Simulation summary

DFT (PBEsol) run on amorphous SiO2 with 4.1 OH/nm², band of the symmetric C-H stretch of CH3 bonded to C (mixed with the symmetric C-H stretch of CH2 bonded to two C; one mode per cell) at the reacting site before the step O-H* + O-Si(nPr)Cl2* → (O)2Si(nPr)Cl* + HCl (earlier: Si(nPr)Cl3 binds at O-H and loses Cl as HCl), in-plane cell area of 1.5 nm² (remark: such values missed their lab check in r2SCAN+rVV10; one small patch, and a learned potential made the glass) finished: vibrational frequency in the harmonic approximation = 2949 cm^-1